DFT results

formula  system  functional  CQ(¹¹⁵In) [MHz]  spin density integrated over the atom's Voronoi cell [electrons]
bixbyite In2O3  Al_{In} center, charge +1, spin 1/2, on the In site with 6 O at a mean 2.19 Å, about C2 symmetry, nucleus: In with 6 O at 2.12 to 2.34 Å, 2.34 Å from the atom with the most spin, mean of 2 alike  PBEsol on HSE06 geometries  204  -0.003